Simulation summary

formula & space group & theory & calculated band gap [eV] \\
\hline
Eu2B2O5 & P21/c & HSE06 hybrid DFT & 2.21 \\
Ge2SiO6 & C2/m & r2SCAN+rVV10 & 4.11 \\